Computed values

V_O with 2 added H near the a-La2O3/a-HfO2 interface (0.5 Å into the a-HfO2 from interface 1) was studied in HISS (remark: one site in one model; its depth differs with its charge; not checked against measurements), where its binding energy of 2 H relative to free atoms (positive = bound), in charge state +1 before and after equals 5.07 eV.
Within PBEsol on r2SCAN+rVV10 geometries, a free-standing (100) film of 6 cation layers cut from β (C2/m) Ga2O3 (indexed on a 12.2 × 3.0 × 5.8 Å cell, 2×1 cell, bare, doped with 2 Zn for Ga and 1 O vacancy per 35 Å² cell, dopants in the middle layers) (remark: not checked against measurements) is found to have a solution energy (taking up wurtzite ZnO and giving off β-Ga2O3) of 0.796 eV per Zn and a vacuum-level step change abs(ΔE_vac(doped) − ΔE_vac(undoped)) of 0.11 eV.
Within BEEF-vdW on rev-vdW-DF2 geometries, an ordered monolayer of the carboxylic acid C9H18O2 (R-COOH → RCOO* + H*, R = octyl, H* on a surface anion) on pristine (010) surface of β-Ga2O3 (coverage 4.37 molecules nm⁻², 3 per surface cell) (remark: not checked against measurements; the uncoated surface has a lower, rebuilt form) is found to have an average reaction energy per adsorbate (uncoated surface and gas as reference, negative = favourable) of -2.53 eV.
Within rev-vdW-DF2, the Ir(CH2CHCH2)(CO)/Ir(100) adsorption system (remark: this method missed its lab check) is found to have a formation energy ΔE_f with respect to solid iridium and gaseous CH4, H2O and H2 of 2.67 eV.
Within HSE06, Ga on Hf's site next to a vacancy of O in HfZrO4 in Pc (polar orthorhombic phase, Hf and Zr in alternate (001) planes, charge +2, spin 1/2, on the O site with 2 Hf and 1 Zr at a mean 2.11 Å, about C1 symmetry, nucleus: Hf with 7 O at 2.01 to 2.41 Å, 2.41 Å from the atom with the most spin) (remark: the isotropic part lacks core polarization) is found to have a ¹⁷⁷Hf HFC principal value A_ii (lowest in magnitude) of -8.31 MHz, a ¹⁷⁷Hf principal hyperfine coupling constant (middle by magnitude) of -8.77 MHz and a ¹⁷⁷Hf principal hyperfine coupling constant (largest in magnitude) of -10.5 MHz.
Within r2SCAN, nitrogen substituting for oxygen together with added hydrogen near the amorphous SiO2/amorphous InGaZnO4 interface (6.5 Å into the a-InGaZnO4 from interface 1) (remark: one site in one model; the passivant doesn't stay bonded at the defect; this method missed its lab check) is found to have an O-H bond distance, charge state +6 of 0.985 Å, a harmonic O-H stretch frequency at charge +6 of 3295 cm^-1, an O-H stretch wavenumber with anharmonic correction, charge +6 of 2970 cm^-1, a harmonic ν(O-D) at q = +6 of 2399 cm^-1 and an anharmonic O-D LVM wavenumber, q = +6 of 2229 cm^-1.
Within r2SCAN ΔSCF on HSE06 geometries, an O atom (bonded to 1 H at 0.96 Å and 2 Hf at 2.13 to 2.18 Å; bonded to the added H; 2.3 Å into the amorphous HfO2 from the interface) at an O vacancy with added H (charge +1; 1.7 Å into the amorphous HfO2 from the interface) in a stack of HfO2 on Si(001) (remark: atoms' shifts narrowly missed their lab check; one small model of the interface; atoms move off their sites; the passivant doesn't stay bonded at the defect) is found to have an O 1s core-level shift relative to the same atom in the defect-free structure of 2.43 eV.
Within r2SCAN-D4/SMD//B3LYP-D4, the aqueous reaction HF + Si(OH)3(SbH2) → SiF(OH)3 + SbH3 (undissociated molecules at 1 mol/L in pure water, no explicit solvent) (remark: checked against only a few measurements; the continuum hydrates HF too weakly) is found to have a free-energy change ΔG from reactants to products at 25 °C of -130.7 kJ mol⁻¹.
Within PW6B95-D3(BJ)//ωB97X-D3(BJ), GaF3 + In(CH3)3 → Ga(CH3)F2 + In(CH3)2F (gas-phase ligand exchange) (remark: not checked against measurements) is found to have a Δ_rH(298 K) of -65.9 kJ mol⁻¹.
An O atom (bonded to 1 In and 3 Zn at 2.00 to 2.06 Å) in indium zinc oxide (amorphous, 1 In per 3 Zn) (defect-free quenched configuration #7) was studied in HSE06 on r2SCAN geometries (remark: such values missed their lab check; a learned potential made the glass), where its ¹⁷O C_Q equals 2.75 MHz.
zinc blende ZnO co-doped with 4.17% Na and 4.17% Ga on the cation sites (stress-free, Zn44Na2Ga2O48 SQS supercell, one configuration) was studied in r2SCAN+rVV10, where its effective coordination of O atoms equals 3.9 and its d_mean(O), bond length equals 1.963 Å.
Within HISS, the Bi–Te complex (BiSi–TeSi) in diamond cubic Si in Fd-3m (total spin moment of 0 μB in the +3 charge state and 1 μB in the +2 charge state) (remark: one charge is never the lowest (negative U); the pair isn't bound at some charges; this method missed its lab check) is found to have a (3+/2+) CTL above the VBM of 0.31 eV and a (3+/2+) CTL below the CBM of 1.11 eV.